1. Sr-substituted polar orthorhombic ZrO₂ with Sr on 3.12% of cation sites and 1.56% of the O sites vacant to compensate it, (001)-oriented film, ε = -3% (biaxial), one Zr₃₁SrO₆₃ special quasirandom structure, monodomain, x1 along the long cell axis, x3 along P referenced to fluorite: r2SCAN+rVV10 (remark: not checked against measurements) elastic constant C44 90 GPa, elastic constant C55 96 GPa, elastic constant C66 137 GPa
2. In-substituted polar orthorhombic ZrO₂ with In on 12.5% of cation sites and 3.12% of the O sites vacant to compensate it, fully relaxed (zero stress), one Zr₂₈In₄O₆₂ SQS realization, single ferroelectric domain, Voigt axes 1 ∥ long lattice vector and 3 ∥ P counted from fluorite: DFT (r2SCAN) (remark: not checked against measurements) elastic constant C44 74 GPa, elastic constant C55 55 GPa, elastic constant C66 92 GPa
3. polar orthorhombic (space group No. 29) HfO₂ with Al on 6.25% of cation sites, compensating V_O on 1.56% and uncompensated V_O on 1.56% of O sites, fully relaxed (zero stress), one Hf₃₀Al₂O₆₂ SQS realization, single ferroelectric domain, Voigt axes 1 ∥ long lattice vector and 3 ∥ P counted from fluorite: DFT (LDA) (remark: not checked against measurements) elastic constant C44 81 GPa, elastic constant C55 82 GPa, elastic constant C66 124 GPa
4. In-substituted polar orthorhombic HfO₂ with In on 18.8% of cation sites and 4.69% of the O sites vacant to compensate it, fully relaxed (zero stress), one Hf₂₆In₆O₆₁ SQS realization, single ferroelectric domain, Voigt axes 1 ∥ long lattice vector and 3 ∥ P counted from fluorite: DFT (LDA) (remark: not checked against measurements; the polar phase is strongly distorted) elastic constant C44 59 GPa, elastic constant C55 54 GPa, elastic constant C66 91 GPa
5. Gd-substituted polar orthorhombic HfO₂ with Gd on 12.5% of cation sites and 3.12% of the O sites vacant to compensate it, (111)-oriented film, ε = -2% (biaxial), one Hf₂₈Gd₄O₆₂ special quasirandom structure, monodomain, x1 along the long cell axis, x3 along P referenced to fluorite: DFT-PBEsol (remark: not checked against measurements) elastic constant C44 77 GPa, elastic constant C55 74 GPa, elastic constant C66 104 GPa
6. polar orthorhombic (Pca21) Hf0.5Zr0.5O2 with Bi on 18.8% of the cation sites and compensating vacancies on 4.69% of the O sites, stress-free, one quasi-random Hf13Zr13Bi6O61 cell, single domain, axis 1 the long one and 3 along the polarization as counted from fluorite: DFT-PBEsol (remark: not checked against measurements; the polar phase is strongly distorted) elastic constant C44 59 GPa, elastic constant C55 56 GPa, elastic constant C66 62 GPa
7. Pca2₁ Hf₀.₅Zr₀.₅O₂ with 6.25% Ce on the cation sites, (111)-oriented film, ε = +2% (biaxial), one Hf₁₅Zr₁₅Ce₂O₆₄ special quasirandom structure, monodomain, x1 along the long cell axis, x3 along P referenced to fluorite: DFT (LDA) (remark: not checked against measurements) elastic constant C44 82 GPa, elastic constant C55 75 GPa, elastic constant C66 113 GPa
8. Ca-substituted polar orthorhombic Hf₀.₅Zr₀.₅O₂ with Ca on 3.12% of cation sites and 1.56% of the O sites vacant to compensate it, (111)-oriented film, ε = -3% (biaxial), one Zr₁₆Hf₁₅CaO₆₃ special quasirandom structure, monodomain, x1 along the long cell axis, x3 along P referenced to fluorite: DFT-PBEsol (remark: not checked against measurements) elastic constant C44 81 GPa, elastic constant C55 82 GPa, elastic constant C66 117 GPa
9. polar orthorhombic (Pca21) ZrO2 with Lu on 12.5% of the cation sites and compensating vacancies on 3.12% of the O sites, stress-free, one quasi-random Zr28Lu4O62 cell, single domain, axis 1 the long one and 3 along the polarization as counted from fluorite: DFT-PBEsol (remark: not checked against measurements) elastic constant C44 53 GPa, elastic constant C55 59 GPa, elastic constant C66 92 GPa
10. polar orthorhombic (Pca21) Hf0.5Zr0.5O2 with Dy on 18.8% of the cation sites and compensating vacancies on 4.69% of the O sites, stress-free, one quasi-random Hf13Zr13Dy6O61 cell, single domain, axis 1 the long one and 3 along the polarization as counted from fluorite: r2SCAN+rVV10 (remark: not checked against measurements; the polar phase is strongly distorted; a more distorted form of the stress-free polar phase is lower) elastic constant C44 49 GPa, elastic constant C55 66 GPa, elastic constant C66 78 GPa
11. orthorhombic Pca2₁ HfO₂, single-domain (111) epitaxial film at -2% in-plane biaxial strain, 1 ∥ long axis, 3 ∥ polarization defined relative to the fluorite phase: DFT (r2SCAN) (remark: not checked against measurements) elastic constant C44 101 GPa, elastic constant C55 105 GPa, elastic constant C66 148 GPa
12. Tm-substituted polar orthorhombic HfO₂ with Tm on 12.5% of cation sites and 3.12% of the O sites vacant to compensate it, fully relaxed (zero stress), one Hf₂₈Tm₄O₆₂ SQS realization, single ferroelectric domain, Voigt axes 1 ∥ long lattice vector and 3 ∥ P counted from fluorite: DFT (LDA) (remark: not checked against measurements) elastic constant C44 76 GPa, elastic constant C55 67 GPa, elastic constant C66 106 GPa